* peroxide O-O bond arising from self-trapping of holes (net charge +2) in the amorphous InGaZnO4 network, on atoms within a few Å of an O site at the top of the valence band, originally bonded to Zn at 1.87 Å, Zn at 1.90 Å, In at 2.06 Å: DD-PBE0 (remark: a learned potential made the glass; not checked against measurements, and a related check on crystals missed; a single hole may be bound too weakly; one site in one model; a lower form of another sort isn't counted) effective two-electron correlation energy (U_eff) -0.60 eV
* peroxide defect (q = +2) formed by hole self-trapping in amorphous In-Zn oxide with In:Zn = 5:1, on atoms within a few Å of an O site at the top of the valence band, originally bonded to Zn at 1.90 Å, In at 2.09 Å, In at 2.22 Å: HISS (remark: a learned potential made the glass; not checked against measurements, and a related check on crystals missed; a single hole may be bound too weakly; one site in one model) effective two-electron correlation energy (U_eff) -1.02 eV
* interstitial molecular O2 in amorphous indium zinc oxide (In:Zn = 2:1), at a site beside a void where it rests at charge 0 as a triplet O2 molecule, with O bonded to no metal, and O bonded to no metal: r2SCAN (remark: a learned potential made the glass; not checked against measurements, and a related check on crystals missed; one site in one model) effective two-electron correlation energy (U_eff) 0.28 eV
* nitrogen substituting for oxygen in amorphous indium gallium oxide with In:Ga = 1:5, at an O site originally bonded to Ga at 1.87 Å, Ga at 1.91 Å, Ga at 1.92 Å: DD-PBE0 (remark: a learned potential made the glass; not checked against measurements, and a related check on crystals missed; a single hole may be bound too weakly; one site in one model) effective two-electron correlation energy (U_eff) 0.29 eV
* interstitial oxygen in amorphous indium gallium zinc oxide (In:Ga:Zn = 2:1:1), at a site where it rests at charge 0 as a peroxide ion, with O bonded to In at 2.25 Å, In at 2.30 Å, In at 2.63 Å, and O bonded to In at 2.18 Å, In at 2.29 Å, In at 2.30 Å: HSE06 (relaxed in HSE06) (remark: a learned potential made the glass; not checked against measurements, and a related check on crystals missed; one site in one model; includes a lasting rearrangement of the glass) effective two-electron correlation energy (U_eff) -0.76 eV
* molecular O2 trapped interstitially in an amorphous In/Ga/Zn oxide, In:Ga:Zn = 10:1:1, at a site beside a void where it rests at charge 0 as a triplet O2 molecule, with O bonded to no metal, and O bonded to no metal: r2SCAN (remark: a learned potential made the glass; not checked against measurements, and a related check on crystals missed; one site in one model; includes a lasting rearrangement of the glass) effective two-electron correlation energy (U_eff) 0.42 eV
* oxygen vacancy near the Al2O3/GaN(0001) interface, 3.6 Å into the amorphous Al2O3 from interface 1, the Ga face, (0001), of GaN against Al2O3, at a site bonded to 3 Al: HISS (remark: one site in one model; a lower structure may be missing; the same calculation in HSE06 missed its lab check) effective correlation energy U_eff at charge state +1 -0.07 eV
* near-interface oxygen vacancy in a-SiO2/a-InGaZnO4, 4.3 Å into the amorphous InGaZnO4 from interface 2, at a site bonded to 4 Zn: HSE06 (remark: one site in one model; a nearby site is lower; a lower state of another sort isn't counted; includes a wider rearrangement of the stack; not converged with the cell's size; a lower structure may be missing; this method missed its lab check) effective correlation energy U_eff at charge state +1 -0.60 eV
* near-interface oxygen vacancy in a-Al2O3/a-InGaZn4O7, 3.0 Å into the amorphous Al2O3 from interface 2, at a site bonded to 3 Al: HSE06 (remark: one site in one model; includes a wider rearrangement of the stack; not converged with the cell's size; a lower structure may be missing; this method missed its lab check) effective correlation energy U_eff at charge state +1 -1.37 eV
* hydrogen interstitial near the interface of nitrided SiO2 on polar 4H-SiC surfaces, 4.9 Å into the 4H-SiC from interface 1, the Si face, (0001), of 4H-SiC against nitrided SiO2, bonded to 1 C + 1 Si at charge +1, bonded to 4 Si at charge -1: HSE06 (remark: one site in one model; its depth differs with its charge; this method missed its lab check) effective correlation energy U_eff at charge state 0 -1.15 eV
* an N vacancy near the interface of SiO2 on Si3N4, 2.4 Å into the amorphous Si3N4 from interface 2, at a site bonded to 3 Si: r2SCAN (remark: one site in one model; the same calculation in HSE06 missed its lab check) effective correlation energy U_eff at charge state 0 0.50 eV
* an N vacancy near the interface of Si3N4 on Si(001), 0.3 Å into the amorphous Si3N4 from interface 1, at a site bonded to 3 Si: HSE06 (remark: one site in one model; a nearby site is lower; a lower state of another sort isn't counted; the carrier is trapped on other atoms nearby; the defect moves or rebonds away from this site; not converged with the cell's size; this method missed its lab check) effective correlation energy U_eff at charge state 0 0.45 eV
* an interstitial O2 molecule in amorphous In-Ga oxide (In:Ga = 1:1), at a site beside a void where it rests at charge 0 as a triplet O2 molecule, with O bonded to no metal, and O bonded to no metal: HISS (remark: a learned potential made the glass; not checked against measurements, and a related check on crystals missed; one site in one model) effective two-electron correlation energy (U_eff) 0.18 eV
* interstitial O in amorphous In-Ga-Zn oxide (In:Ga:Zn = 4:2:3), at a site where it rests at charge 0 as a peroxide ion, with O bonded to Zn at 1.91 Å, Zn at 2.05 Å, and O bonded to In at 2.13 Å, In at 2.28 Å, In at 2.52 Å: DD-PBE0 (remark: a learned potential made the glass; not checked against measurements, and a related check on crystals missed; a single hole may be bound too weakly; one site in one model) effective two-electron correlation energy (U_eff) -1.58 eV
* amorphous In2O3 containing one interstitial O2 molecule, at a site beside a void where it rests at charge 0 as a triplet O2 molecule, with O bonded to no metal, and O bonded to In at 2.62 Å: r2SCAN (remark: a learned potential made the glass; not checked against measurements, and a related check on crystals missed; one site in one model; in a larger cell the conduction band may take its electrons) effective two-electron correlation energy (U_eff) -0.36 eV
* interstitial oxygen in amorphous indium gallium zinc oxide (In:Ga:Zn = 3:2:1), at a site where it rests at charge 0 as a peroxide ion, with O bonded to Ga at 1.89 Å, Ga at 2.06 Å, and O bonded to Ga at 2.08 Å, In at 2.15 Å, In at 2.34 Å: r2SCAN (remark: a learned potential made the glass; not checked against measurements, and a related check on crystals missed; a single hole may be bound too weakly; one site in one model) effective two-electron correlation energy (U_eff) 0.06 eV
* interstitial molecular O2 in amorphous indium gallium oxide (In:Ga = 1:2), at a site beside a void where it rests at charge 0 as a triplet O2 molecule, with O bonded to no metal, and O bonded to no metal: HSE06 (remark: a learned potential made the glass; not checked against measurements, and a related check on crystals missed; one site in one model; includes a lasting rearrangement of the glass) effective two-electron correlation energy (U_eff) 0.14 eV
* N on O's site in amorphous In-Ga-Zn oxide (In:Ga:Zn = 3:1:2), mean over sites: r2SCAN (remark: a learned potential made the glass; not checked against measurements, and a related check on crystals missed; a single hole may be bound too weakly) effective two-electron correlation energy (U_eff) 0.24 eV
* N on O's site in amorphous In-Ga-Zn oxide (In:Ga:Zn = 1:3:2), at an O site originally bonded to Ga at 1.84 Å, Zn at 1.88 Å, In at 2.22 Å: r2SCAN (remark: a learned potential made the glass; not checked against measurements, and a related check on crystals missed; a single hole may be bound too weakly; one site in one model) effective two-electron correlation energy (U_eff) 0.61 eV
* a Ge dangling bond (backed by two Ge and one O) near the interface of Al2O3 on Ge(001), 0.2 Å into the Ge from interface 2, the lower (001) face of Ge against Al2O3: HSE06 (remark: one site in one model; this method failed its lab check on Si and SiC) effective correlation energy U_eff at charge state 0 -0.20 eV
* O vacancy close to the o-Hf0.5Zr0.5O2(100)/a-SiO2 heterointerface, 3.0 Å into the orthorhombic Hf0.5Zr0.5O2 from interface 2, at a site bonded to 2 Hf + 1 Zr: HISS (remark: one site in one model; not converged with the cell's size; the same calculation in HSE06 missed its lab check) effective correlation energy U_eff at charge state +1 0.43 eV
* nitrogen substituting for oxygen in amorphous indium gallium zinc oxide (In:Ga:Zn = 2:3:1), at an O site originally bonded to Ga at 1.84 Å, Ga at 1.85 Å, In at 2.16 Å: HSE06 (remark: a learned potential made the glass; not checked against measurements, and a related check on crystals missed; a single hole may be bound too weakly; one site in one model) effective two-electron correlation energy (U_eff) 0.92 eV
* extra O atom at an interstitial site near the amorphous Al2O3/amorphous InGaZnO4 interface, 0.5 Å into the amorphous InGaZnO4 from interface 1, bonded to 1 O at charge +2, bonded to 2 Ga + 1 Zn at charge -2: TASK (remark: one site in one model; includes a wider rearrangement of the stack; the defect moves or rebonds away from this site; the same calculation in HSE06 missed its lab check) effective correlation energy U_eff at charge state 0 -0.18 eV
* amorphous Ga2O3 containing one interstitial O2 molecule, at a site beside a void where it rests at charge 0 as a triplet O2 molecule, with O bonded to no metal, and O bonded to no metal: HISS (remark: a learned potential made the glass; not checked against measurements, and a related check on crystals missed; one site in one model) effective two-electron correlation energy (U_eff) -0.01 eV
* N on O's site in amorphous In-Ga oxide (In:Ga = 2:1), mean over sites: HSE06 (relaxed in HSE06) (remark: a learned potential made the glass; not checked against measurements, and a related check on crystals missed) effective two-electron correlation energy (U_eff) -0.08 eV
* nitrogen substituting for oxygen in amorphous indium gallium zinc oxide (In:Ga:Zn = 1:1:2), mean over sites: r2SCAN (remark: a learned potential made the glass; not checked against measurements, and a related check on crystals missed; a single hole may be bound too weakly) effective two-electron correlation energy (U_eff) 0.36 eV
* nitrogen substituting for oxygen in amorphous indium gallium zinc oxide (In:Ga:Zn = 2:1:3), at an O site originally bonded to Ga at 1.86 Å, Zn at 1.95 Å, Ga at 1.95 Å: HSE06 (remark: a learned potential made the glass; not checked against measurements, and a related check on crystals missed; a single hole may be bound too weakly; one site in one model) effective two-electron correlation energy (U_eff) -0.63 eV
* trivalent silicon defect bonded to three Si atoms near the interface of Al2O3/SiO2 on Si(001), 0.7 Å into the Si from interface 4, the lower (001) face of Si against SiO2: TASK (remark: one site in one model; the same calculation in HSE06 failed its lab check) effective correlation energy U_eff at charge state 0 1.01 eV
* H_i close to the Si(110)–SiO2 boundary, 5.2 Å into the amorphous SiO2 from interface 2, bonded to 1 O at charge +1, bonded to 1 Si at charge -1: HSE06 (remark: one site in one model; a lower state of another sort isn't counted; its depth differs with its charge; this method missed its lab check) effective correlation energy U_eff at charge state 0 -1.33 eV
* interstitial molecular O2 in amorphous gallium zinc oxide (Ga:Zn = 5:1), at a site beside a void where it rests at charge 0 as a triplet O2 molecule, with O bonded to no metal, and O bonded to no metal: HSE06 (remark: a learned potential made the glass; not checked against measurements, and a related check on crystals missed; one site in one model) effective two-electron correlation energy (U_eff) 0.48 eV
* extra H atom at an interstitial site near the amorphous HfO2/amorphous In3GaZn2O8 interface, 3.0 Å into the amorphous In3GaZn2O8 from interface 1, bonded to 1 O at charge +1, bonded to 1 Hf + 1 Zn at charge -1: r2SCAN (remark: one site in one model; its depth differs with its charge; the same calculation in HSE06 missed its lab check) effective correlation energy U_eff at charge state 0 -3.87 eV
* interstitial oxygen in amorphous indium gallium zinc oxide (In:Ga:Zn = 5:1:6), at a site where it rests at charge 0 as a peroxide ion, with O bonded to Zn at 2.05 Å, Zn at 2.16 Å, In at 2.22 Å, and O bonded to Zn at 1.94 Å, Zn at 2.24 Å, In at 2.32 Å, Zn at 2.46 Å: HSE06 (remark: a learned potential made the glass; not checked against measurements, and a related check on crystals missed; a single hole may be bound too weakly; one site in one model) effective two-electron correlation energy (U_eff) -1.00 eV